Computed values

4H-SiC [#186], point defect Pt(C), substitutional site 2a, coordination number 4 with Si ligands, mean bond length at the site 1.89 Å by DD-RSH-CAM (remark: a charge may not be stable) => zero phonon line (hole capture at charge +1) 2.19 eV, relaxation energy (hole capture at charge +1) 0.58 eV, mean phonon energy (hole capture at charge +1) 54 meV, classical barrier to nonradiative capture (hole capture at charge +1) 1.11 eV, emission peak if radiative (hole capture at charge +1) 1.61 eV, emission width at 300 K (hole capture at charge +1) 0.47 eV
GaAs, point defect Sb(Ga) by hybrid DFT (HSE06) => zero phonon line (hole capture at charge +1) 0.78 eV, relaxation energy (hole capture at charge +1) 0.27 eV, mean phonon energy (hole capture at charge +1) 24 meV, lower bound on the Huang Rhys factor (hole capture at charge +1) 11.3, classical barrier to nonradiative capture (hole capture at charge +1) 0.24 eV, emission peak if radiative (hole capture at charge +1) 0.51 eV
CuAu-ordered GaAlAs2 [P-4m2], P on Al's site, an ordered alloy by DD-RSH-CAM => zero phonon line (hole capture at charge 0) 1.14 eV, relaxation energy (hole capture at charge 0) 1.10 eV, mean phonon energy (hole capture at charge 0) 7 meV, lower bound on the Huang Rhys factor (hole capture at charge 0) 151.0, classical barrier to nonradiative capture (hole capture at charge 0) 0.00 eV
wurtzite CdSe, point defect C(Se) by hybrid DFT (HSE06) => zero phonon line (electron capture at charge 0) 0.86 eV, relaxation energy (electron capture at charge 0) 0.44 eV, mean phonon energy (electron capture at charge 0) 22 meV, lower bound on the Huang Rhys factor (electron capture at charge 0) 20.3, classical barrier to nonradiative capture (electron capture at charge 0) 0.10 eV, emission peak if radiative (electron capture at charge 0) 0.42 eV
alpha-Si3N4, point defect Sr(Si), Wyckoff position 6c, coordinated by 4 N at an average distance of 1.74 Å by hybrid DFT (HSE06) (remark: a charge may not be stable) => zero phonon line (electron capture at charge -1) 3.38 eV, relaxation energy (electron capture at charge -1) 0.95 eV, mean phonon energy (electron capture at charge -1) 89 meV, lower bound on the Huang Rhys factor (electron capture at charge -1) 10.7, classical barrier to nonradiative capture (electron capture at charge -1) 1.53 eV, emission peak if radiative (electron capture at charge -1) 2.42 eV
MgO, point defect Be(Mg) by DD-RSH-CAM => zero phonon line (electron capture at charge +1) 6.85 eV, relaxation energy (electron capture at charge +1) 1.53 eV, mean phonon energy (electron capture at charge +1) 70 meV, lower bound on the Huang Rhys factor (electron capture at charge +1) 22.0, classical barrier to nonradiative capture (electron capture at charge +1) 4.63 eV, emission peak if radiative (electron capture at charge +1) 5.32 eV
ScAl7N8 [#8], point defect Sb(Al), chemically ordered alloy, 2a site, 4 N neighbors, mean bond length 1.91 Å by r2SCAN with HSE06 band edges (remark: a charge may not be stable) => zero phonon line (hole capture at charge +1) 2.92 eV, relaxation energy (hole capture at charge +1) 1.03 eV, mean phonon energy (hole capture at charge +1) 64 meV, lower bound on the Huang Rhys factor (hole capture at charge +1) 16.1, classical barrier to nonradiative capture (hole capture at charge +1) 0.87 eV, emission width at 300 K (hole capture at charge +1) 0.66 eV
ZnSe, point defect N(i) by r2SCAN with HSE06 band edges (remark: a lower state may be missing) => zero phonon line (electron capture at charge +1) 1.72 eV, relaxation energy (electron capture at charge +1) 0.42 eV, mean phonon energy (electron capture at charge +1) 48 meV, classical barrier to nonradiative capture (electron capture at charge +1) 1.00 eV, emission width at 300 K (electron capture at charge +1) 0.39 eV
zinc-blende AlP [F-43m], As on Al's site by DD-RSH-CAM => zero phonon line (electron capture at charge +2) 1.38 eV, relaxation energy (electron capture at charge +2) 0.28 eV, mean phonon energy (electron capture at charge +2) 43 meV, lower bound on the Huang Rhys factor (electron capture at charge +2) 6.5, classical barrier to nonradiative capture (electron capture at charge +2) 1.10 eV, emission peak if radiative (electron capture at charge +2) 1.11 eV
tausonite (SrTiO3), point defect Cl(i) by r2SCAN with HSE06 band edges (remark: a lower state may be missing; the guest may have taken a host atom's site) => zero phonon line (electron capture at charge 0) 1.76 eV, relaxation energy (electron capture at charge 0) 1.50 eV, mean phonon energy (electron capture at charge 0) 74 meV, lower bound on the Huang Rhys factor (electron capture at charge 0) 20.2, classical barrier to nonradiative capture (electron capture at charge 0) 0.01 eV
fluorite CaF2, point defect S(F) by DD-RSH-CAM (remark: this method missed its lab check on levels) => zero phonon line (hole capture at charge -1) 7.58 eV, relaxation energy (hole capture at charge -1) 1.48 eV, mean phonon energy (hole capture at charge -1) 49 meV, lower bound on the Huang Rhys factor (hole capture at charge -1) 30.5, classical barrier to nonradiative capture (hole capture at charge -1) 6.26 eV, emission peak if radiative (hole capture at charge -1) 6.10 eV
monoclinic ZrO2 [P21/c], N on O's site, on the 4e site with 3 Zr + 1 O neighbours at a mean 2.21 Å by hybrid DFT (HSE06) (remark: a charge may not be stable; not checked against measurements) => zero phonon line (electron capture at charge 0) 3.21 eV, relaxation energy (electron capture at charge 0) 1.29 eV, mean phonon energy (electron capture at charge 0) 54 meV, lower bound on the Huang Rhys factor (electron capture at charge 0) 23.7, classical barrier to nonradiative capture (electron capture at charge 0) 0.72 eV, emission peak if radiative (electron capture at charge 0) 1.92 eV
cubic BAs, point defect Co(i) by hybrid DFT (HSE06) (remark: a lower state may be missing; this method missed its lab check on levels) => zero phonon line (hole capture at charge 0) 1.21 eV, relaxation energy (hole capture at charge 0) 0.08 eV, emission peak if radiative (hole capture at charge 0) 1.13 eV, emission width at 300 K (hole capture at charge 0) 0.15 eV
GeSi3 [P-4m2], Ag on Si's site, an ordered alloy, on the 2g site with 2 Si + 2 Ge neighbours at a mean 2.38 Å by hybrid DFT (HSE06) (remark: this method missed its lab check on levels) => zero phonon line (hole capture at charge -1) 0.57 eV, relaxation energy (hole capture at charge -1) 0.07 eV, emission peak if radiative (hole capture at charge -1) 0.51 eV, emission width at 300 K (hole capture at charge -1) 0.14 eV
2H-MoS2 [#194], point defect Re(Mo) by hybrid DFT (HSE06) => zero phonon line (hole capture at charge 0) 0.93 eV, relaxation energy (hole capture at charge 0) 0.20 eV, mean phonon energy (hole capture at charge 0) 25 meV, lower bound on the Huang Rhys factor (hole capture at charge 0) 8.0, classical barrier to nonradiative capture (hole capture at charge 0) 0.69 eV, emission peak if radiative (hole capture at charge 0) 0.73 eV
HfZrO4 [#2], point defect Ta(i), ordered alloy by r2SCAN with HSE06 band edges (remark: a lower state may be missing; an unsure finite-size correction) => zero phonon line (hole capture at charge +3) 2.95 eV, relaxation energy (hole capture at charge +3) 0.73 eV, mean phonon energy (hole capture at charge +3) 69 meV, lower bound on the Huang Rhys factor (hole capture at charge +3) 10.7, classical barrier to nonradiative capture (hole capture at charge +3) 1.67 eV, emission width at 300 K (hole capture at charge +3) 0.57 eV
tetragonal PbTiO3 [#99], point defect Al(i) by DD-RSH-CAM (remark: a lower state may be missing; this method missed its lab check on levels) => zero phonon line (hole capture at charge +2) 2.55 eV, relaxation energy (hole capture at charge +2) 1.21 eV, mean phonon energy (hole capture at charge +2) 79 meV, lower bound on the Huang Rhys factor (hole capture at charge +2) 15.3, classical barrier to nonradiative capture (hole capture at charge +2) 0.37 eV, emission peak if radiative (hole capture at charge +2) 1.34 eV
GaP, point defect N(i) by DD-RSH-CAM (remark: a lower state may be missing; this method missed its lab check on levels) => zero phonon line (hole capture at charge -1) 1.54 eV, relaxation energy (hole capture at charge -1) 0.34 eV, mean phonon energy (hole capture at charge -1) 31 meV, classical barrier to nonradiative capture (hole capture at charge -1) 1.05 eV, emission peak if radiative (hole capture at charge -1) 1.20 eV, emission width at 300 K (hole capture at charge -1) 0.33 eV
trigonal LiNbO3, point defect F(O) by r2SCAN with HSE06 band edges + a polaron self-interaction correction (remark: this method missed its lab check on levels) => zero phonon line (hole capture at charge 0) 4.33 eV, relaxation energy (hole capture at charge 0) 0.64 eV, mean phonon energy (hole capture at charge 0) 81 meV, lower bound on the Huang Rhys factor (hole capture at charge 0) 8.0, classical barrier to nonradiative capture (hole capture at charge 0) 5.29 eV, emission width at 300 K (hole capture at charge 0) 0.56 eV
AlAs, point defect Nb(Al) by hybrid DFT (HSE06) => zero phonon line (electron capture at charge +1) 1.40 eV, relaxation energy (electron capture at charge +1) 0.16 eV, mean phonon energy (electron capture at charge +1) 39 meV, lower bound on the Huang Rhys factor (electron capture at charge +1) 4.1, classical barrier to nonradiative capture (electron capture at charge +1) 2.40 eV, emission peak if radiative (electron capture at charge +1) 1.24 eV
HfO2 [Pca21], Mo on Hf's site by r2SCAN with HSE06 band edges => zero phonon line (electron capture at charge +1) 3.47 eV, relaxation energy (electron capture at charge +1) 0.93 eV, mean phonon energy (electron capture at charge +1) 77 meV, lower bound on the Huang Rhys factor (electron capture at charge +1) 12.1, classical barrier to nonradiative capture (electron capture at charge +1) 1.74 eV, emission width at 300 K (electron capture at charge +1) 0.66 eV
α-quartz SiO2 [#154], point defect H(O) by r2SCAN with HSE06 band edges (remark: this method missed its lab check on levels) => zero phonon line (hole capture at charge 0) 4.92 eV, relaxation energy (hole capture at charge 0) 1.66 eV, mean phonon energy (hole capture at charge 0) 102 meV, classical barrier to nonradiative capture (hole capture at charge 0) 1.61 eV, emission width at 300 K (hole capture at charge 0) 0.99 eV
wurtzite GaN [P63mc], Ti on Ga's site by hybrid DFT (HSE06) (remark: this method missed its lab check on levels) => zero phonon line (hole capture at charge 0) 2.99 eV, relaxation energy (hole capture at charge 0) 0.67 eV, mean phonon energy (hole capture at charge 0) 81 meV, lower bound on the Huang Rhys factor (hole capture at charge 0) 8.3, classical barrier to nonradiative capture (hole capture at charge 0) 2.02 eV, emission peak if radiative (hole capture at charge 0) 2.33 eV
argutite (GeO2), point defect N(i) by hybrid DFT (HSE06) (remark: a lower state may be missing; this method missed its lab check on levels) => zero phonon line (electron capture at charge +1) 2.09 eV, relaxation energy (electron capture at charge +1) 1.32 eV, mean phonon energy (electron capture at charge +1) 124 meV, classical barrier to nonradiative capture (electron capture at charge +1) 0.11 eV
InAl7N8 [#8], point defect Cl(i), ordered alloy by hybrid DFT (HSE06) (remark: a lower state may be missing; not converged with the cell's size; a charge may not be stable; this method missed its lab check on levels) => zero phonon line (hole capture at charge -1) 3.15 eV, relaxation energy (hole capture at charge -1) 0.93 eV, mean phonon energy (hole capture at charge -1) 66 meV, lower bound on the Huang Rhys factor (hole capture at charge -1) 14.2, classical barrier to nonradiative capture (hole capture at charge -1) 1.31 eV, emission peak if radiative (hole capture at charge -1) 2.21 eV
beta-Ga2O3 [C2/m], Sr on Ga's site, on the 4i site with 6 O neighbours at a mean 2.00 Å by r2SCAN with HSE06 band edges + a polaron self-interaction correction (remark: this method missed its lab check on levels) => zero phonon line (electron capture at charge 0) 2.85 eV, relaxation energy (electron capture at charge 0) 1.12 eV, mean phonon energy (electron capture at charge 0) 58 meV, lower bound on the Huang Rhys factor (electron capture at charge 0) 19.3, classical barrier to nonradiative capture (electron capture at charge 0) 0.66 eV, emission width at 300 K (electron capture at charge 0) 0.67 eV
anatase TiO2, point defect C(Ti) by r2SCAN with HSE06 band edges => zero phonon line (electron capture at charge +1) 2.78 eV, relaxation energy (electron capture at charge +1) 1.11 eV, mean phonon energy (electron capture at charge +1) 64 meV, lower bound on the Huang Rhys factor (electron capture at charge +1) 17.4, classical barrier to nonradiative capture (electron capture at charge +1) 0.63 eV, emission width at 300 K (electron capture at charge +1) 0.68 eV
tungstenite (WS2) [#194], point defect Si(S) by DD-RSH-CAM (remark: may be too deep) => zero phonon line (hole capture at charge -2) 1.22 eV, relaxation energy (hole capture at charge -2) 0.13 eV, mean phonon energy (hole capture at charge -2) 39 meV, lower bound on the Huang Rhys factor (hole capture at charge -2) 3.4, classical barrier to nonradiative capture (hole capture at charge -2) 2.25 eV, emission peak if radiative (hole capture at charge -2) 1.09 eV
tetragonal MgF2, point defect B(Mg) by hybrid DFT (HSE06) (remark: this method missed its lab check on levels) => zero phonon line (hole capture at charge 0) 7.70 eV, relaxation energy (hole capture at charge 0) 3.75 eV, mean phonon energy (hole capture at charge 0) 63 meV, lower bound on the Huang Rhys factor (hole capture at charge 0) 59.3, classical barrier to nonradiative capture (hole capture at charge 0) 1.04 eV, emission peak if radiative (hole capture at charge 0) 3.95 eV
ZnInGaO4 [R3m], K on Zn's site by hybrid DFT (HSE06) (remark: a lower state may be missing; not checked against measurements) => zero phonon line (electron capture at charge 0) 2.33 eV, relaxation energy (electron capture at charge 0) 1.18 eV, mean phonon energy (electron capture at charge 0) 45 meV, lower bound on the Huang Rhys factor (electron capture at charge 0) 25.9, classical barrier to nonradiative capture (electron capture at charge 0) 0.28 eV, emission peak if radiative (electron capture at charge 0) 1.15 eV
InP, point defect Ta(In) by DD-RSH-CAM => zero phonon line (electron capture at charge +2) 0.91 eV, relaxation energy (electron capture at charge +2) 0.14 eV, mean phonon energy (electron capture at charge +2) 36 meV, lower bound on the Huang Rhys factor (electron capture at charge +2) 3.8, classical barrier to nonradiative capture (electron capture at charge +2) 1.08 eV, emission peak if radiative (electron capture at charge +2) 0.77 eV
zinc-blende GeSi [F-43m], Ba on Ge's site by hybrid DFT (HSE06) (remark: not converged with the cell's size) => zero phonon line (electron capture at charge 0) 0.60 eV, relaxation energy (electron capture at charge 0) 0.21 eV, mean phonon energy (electron capture at charge 0) 21 meV, classical barrier to nonradiative capture (electron capture at charge 0) 0.17 eV, emission peak if radiative (electron capture at charge 0) 0.38 eV, emission width at 300 K (electron capture at charge 0) 0.25 eV